Calculated properties

Crystal, Symmetry, Case, Theory, Result
YWB4, Pbam, -, HSEsol, volume 10.3 Å³ per atom
CaPt3, Pm-3m, -, r2SCAN, calculated band gap 0.00 eV
Zn2InSbN4, Pmn21, -, r2SCAN+rVV10, density 6.58 g/cm³; energy above competing phases 11 meV/atom; cohesive energy 3.58 eV/atom
PdPS, Pbcn, -, r2SCAN, formation energy -0.51 eV per atom
CsMgBi, P4/nmm, elements: metals, r2SCAN, energy of the cheapest swap of two unlike atoms 3.93 eV
matlockite-type PbIF, -, "atoms: as cut, against: water", G₀W₀@r2SCAN, calculated band gap by G0W0 3.43 eV
NiCo3As4Te4, R3, -, r2SCAN, volume 18.1 Å³ per atom
NaY3Sc4Si3Te, P4/nmm, -, r2SCAN, formation energy -0.78 eV per atom
SrCaSi2P4, I-4, -, HSEsol, calculated band gap 1.94 eV
Zn3(OH)2S2, Fdd2, -, r2SCAN+rVV10, volume 13.8 Å³ per atom
Ta3Be2Si, Cmcm, -, r2SCAN, shear modulus 148 GPa; Young's modulus 359 GPa
CoPt2Cu, R-3m, -, r2SCAN, largest atomic moment 2.12 μB; magnetisation 0.52 T; size of the spin polarisation at Fermi level 52 %; lead of parallel spins over the best other order 23 meV per magnetic atom
Dy10TiSi9O34, Cm, -, r2SCAN, energy above competing phases 36 meV/atom
Li3GaF6, Ia-3, (111) slab, r2SCAN+rVV10, surface energy 0.64 J/m²
Cu2HgO4, I41/a, -, r2SCAN+U+rVV10, volume 10.9 Å³ per atom
RhIrP, Pnma, (101) surface, r2SCAN, work function 5.12 eV